We ran r2SCAN on HSE06 geometries on substitutional rhenium on the silicon site (ReSi) in β-N₄Si₃ (charge +1, spin 1, about Cs symmetry, nucleus: Si with 4 N at 1.71 to 1.74 Å, 3.01 Å from the atom with the most spin, mean of 2 alike) and found that its local spin population from Voronoi analysis is 0.015 electrons. When the reaction NH3 → NH2* + H* (dissociative adsorption) on bare anatase TiO2(101) (1.16 nm² cell) is calculated with r2SCAN+rVV10, the E_HOMO − E_vac of the slab before the reaction step is -7.86 eV, the slab LUMO energy relative to vacuum before the reaction step is -4.97 eV and the change in the slab's outward dipole per supercell on going from the initial surface to the saddle point is 0.27 e Å. When an Al atom (bonded to 11 Ti at 2.81 to 2.97 Å; 3.1 Å from the defect's centre; 4.1 Å into the electrode from the electrode's other outer plane) at a Ti vacancy (4.1 Å into the electrode from the electrode's outer plane) in a stack of metal-insulator-metal stack (monoclinic HfO₂(001), Ti₃AlC(001) electrodes) is calculated with LAK ΔSCF on r2SCAN geometries (remark: atoms' shifts narrowly missed their lab check; one small model of the interface; the stack's own moments are left out), the Al 2p BE (vs. EF, calibrated to one measured line) is 71.93 eV. When a V_O+NH defect near the interface of monoclinic-phase HfO₂(001) on amorphous SiO₂ (0.2 Å from interface 1, on the monoclinic HfO₂ side) is calculated with HISS (remark: one site in one model; the defect moves or rebonds away from this site; not checked against measurements), the passivation reaction energy (negative if exothermic) exchanging atoms with N2 molecules and H2 molecules (Fermi level at mid-gap of monoclinic HfO2) is 0.35 eV and the passivation reaction energy (negative if exothermic) from NH3, releasing H2 (Fermi level at mid-gap of monoclinic HfO2) is 1.58 eV. When the reaction Zr(cyclo[CCHCHCHCH])(Cp)* → Zr(Cp)* + cyclo[CCHCHCHCH]* on Si-terminated ZrSi2(021) (axes c < a < b) is calculated with harmonic transition-state theory on rev-vdW-DF2 (remark: this method missed its lab check on barriers), the log10 of the forward rate constant in s⁻¹ at 200 °C is -5.8, the log10 of the forward rate constant in s⁻¹ at 300 °C is -2.5, the log10 of the forward rate constant in s⁻¹ at 400 °C is -0.1 and the log10 kb (s⁻¹ per site, unit coverages) at 300 °C is 1.2. When a Si atom (bonded to 1 O at 1.61 Å, 1 Br at 2.23 Å and 2 Ge at 2.36 to 2.37 Å; bonded to the added Br; 0.4 Å into the Si0.75Ge0.25 from the Si0.75Ge0.25/SiO2 interface at the channel's lower face) at a Si dangling bond (backed by two Ge and one O) with added Br (charge 0; 0.6 Å into the amorphous SiO2 from the Si0.75Ge0.25/SiO2 interface at the channel's lower face) in a stack of HfO₂/SiO₂ on s-Si₀.₇₅Ge₀.₂₅(001) (pseudomorphic to Si) is calculated with HSE06 ΔSCF (remark: atoms' shifts narrowly missed their lab check; one small model of the interface; the alloy is an ordered stand-in; the frozen core made Si's shifts 12% too large in test molecules), the ΔEB(Si 2p) relative to the same atom in the defect-free system is 0.64 eV. We ran RPBE//r2SCAN+rVV10 on the reaction O-Ti(C5H5)(NMe2)2* + O3 → O-Ti(NMe2)2(C5H5O3)* (oxidant's insertion; following O-H* + TiCp(NMe2)3 → O-Ti(C5H5)(NMe2)2* + HNMe2; the grafted Ti is bonded to one O of the surface) on α-cristobalite SiO₂(101) terminated by 4.9 non-geminal single silanol groups per nm² (slab model with a 1.63 nm² lateral cell) (remark: not checked against measurements; a higher saddle may lie on the way; an electron probably moves on adsorption; one determinant describes ozone poorly; the surface has already gained unpaired spins) and found that its activation energy from the adsorbed state is 0.92 eV. We ran optB88-vdW//rev-vdW-DF2 on the Ir(100) surface reaction Ir(cyclo[CH₂CHCHCHCHCH])(MeCp)* → Ir(MeCp)* + cyclo[CH₂CHCHCHCHCH]* (remark: this method puts whole depositions too far uphill; a bond is so stretched that an adsorbate may be little more than its pieces; an adsorbate's ring lies on the surface, and has nearly left its metal) and found that its energy of reaction with all species adsorbed separately is -1.00 eV.